Computed values

phonons at Γ and the response to a field (r²SCAN+rVV10) run on Sr2CaP2 (Cmc21, No. 36) finished: εs (AMSET input) = 14.4, ħω_po = 30 meV
DFT-r2SCAN run on TaAlB (Cmcm), (010) surface finished: surface energy γ = 1.67 J m-2
Boltzmann equation in the hybrid HSE06 run on Rb4ZrTe4 (P42/nmc, No. 137) finished: ratio of coherences' conductivity κC to total lattice thermal conductivity at 300 K (Boltzmann equation, HSE06) = 29.53 %, ratio of largest to smallest principal lattice thermal conductivity at 300 K from the phonon Boltzmann equation at the HSE06 level = 1.18, smallest principal value of the HSE06 BTE lattice thermal conductivity tensor at 300 K = 0.30 W/mK, mode-averaged relative phonon linewidth ⟨Γ/ω⟩ (HSE06 + BTE, 300 K) = 6.57 %, κl,avg (HSE06, T = 300 K) = 0.335 W/mK
DFT-r2SCAN run on In2O(PO4) (P-1) finished: κ_lat along the a axis at 300 K from the phonon Boltzmann equation in r2SCAN = 3.72 W/mK, BTE-calculated b-direction phonon thermal conductivity κph at 300 K in r2SCAN = 4.50 W/mK, κL along c at 300 K (r2SCAN-BTE) = 3.16 W/mK, cutoff MFP giving half of the total lattice thermal conductivity at 300 K by the BTE with the r2SCAN meta-GGA = 34.4 nm, κL (avg., isotopically pure, 300 K, r2SCAN-BTE) = 3.80 W/mK, four-phonon scattering fraction for heat-carrying modes at 300 K from the Boltzmann transport equation with r2SCAN = 8.6 %
DFT-r2SCAN run on Co7NiSi16 (Fm-3m) finished: average volume per atom = 12.5 Å³ per atom
r²SCAN+rVV10 run on Na3Cd11 (Immm, No. 71) finished: total magnetic moment per atom = 0.00 μ_B/atom
Slack's formula on r²SCAN+rVV10's elastic constants run on ordered Mg0.75Zn0.25Te (P-43m, No. 215) finished: κL (Slack, 300 K) = 1.2 W/mK
DFT-r2SCAN run on ordered Mg0.4Cd0.6Te0.2S0.8 (I-4m2, No. 119) finished: κ_lat along the a axis at 300 K from the phonon Boltzmann equation in r2SCAN = 5.70 W/mK, BTE-calculated b-direction phonon thermal conductivity κph at 300 K in r2SCAN = 5.70 W/mK, κL along c at 300 K (r2SCAN-BTE) = 2.24 W/mK, cutoff MFP giving half of the total lattice thermal conductivity at 300 K by the BTE with the r2SCAN meta-GGA = 42.3 nm, κL (avg., isotopically pure, 300 K, r2SCAN-BTE) = 4.66 W/mK, four-phonon scattering fraction for heat-carrying modes at 300 K from the Boltzmann transport equation with r2SCAN = 17.3 %